Computed values

CrMgS₄Sc (space group Imma, #74), neutral Cr_Mg, 28-atom host supercell by r²SCAN => mean radial displacement of the defect's first coordination shell (positive outward) -0.057 Å, largest atomic shift in the host crystal 0.089 Å
Ge₄NiPt₃Ti₄ (space group R3m, #160), neutral Va_Ti (site 3 of 4), 36-atom host supercell by r²SCAN => mean radial displacement of the defect's first coordination shell (positive outward) -0.035 Å, largest atomic shift in the host crystal 0.071 Å
B₅Ir₃Mo₂ (space group Imm2, #44), neutral Va_Ir (4-fold site), 50-atom host supercell by r²SCAN => mean radial displacement of the defect's first coordination shell (positive outward) -0.063 Å, largest atomic shift in the host crystal 0.126 Å
In₄Ir₃Rh (space group I4/mmm, #139), neutral Ir_In, 32-atom host supercell by r²SCAN => mean radial displacement of the defect's first coordination shell (positive outward) -0.029 Å, largest atomic shift in the host crystal 0.087 Å
AgPt₂Se₄ (space group P2/m, #10), neutral Va_Pt (site 2 of 3), 28-atom host supercell by r²SCAN => mean radial displacement of the defect's first coordination shell (positive outward) -0.119 Å, largest atomic shift in the host crystal 0.138 Å
Mg₄Ni₅Sn₆ (space group Cm, #8), neutral Va_Mg (site 4 of 4), 45-atom host supercell by r²SCAN => mean radial displacement of the defect's first coordination shell (positive outward) -0.043 Å, largest atomic shift in the host crystal 0.055 Å
HfTa2Nb3C6 (space group P3m1), neutral Ta vacancy (site 1 of 2), 48-atom cell by r²SCAN => mean radial displacement of the defect's first coordination shell (positive outward) 0.067 Å, largest atomic shift in the host crystal 0.100 Å
CsH₆KSi (space group F-43m, #216), neutral Va_Cs, 72-atom host supercell by r²SCAN => mean radial displacement of the defect's first coordination shell (positive outward) 0.007 Å, largest atomic shift in the host crystal 0.209 Å
Nb₄Si₅Ta₂ (space group C2/c, #15), neutral Va_Nb (16-fold site), 44-atom host supercell by r²SCAN => mean radial displacement of the defect's first coordination shell (positive outward) -0.015 Å, largest atomic shift in the host crystal 0.201 Å
Ba₃Ga₂Zn₄ (space group C2/m, #12), neutral Ga_Zn (next to 2 Ga and 1 Zn), 27-atom host supercell by r²SCAN => mean radial displacement of the defect's first coordination shell (positive outward) -0.038 Å, largest atomic shift in the host crystal 0.064 Å
Cd6S2SeTe3 (space group P3m1), neutral Cd vacancy (site 6 of 6), 36-atom cell by r²SCAN => mean radial displacement of the defect's first coordination shell (positive outward) 0.023 Å, largest atomic shift in the host crystal 0.355 Å
AgF₄Na (space group I4/mcm, #140), neutral Va_Na, 24-atom host supercell by r²SCAN => mean radial displacement of the defect's first coordination shell (positive outward) 0.099 Å, largest atomic shift in the host crystal 0.165 Å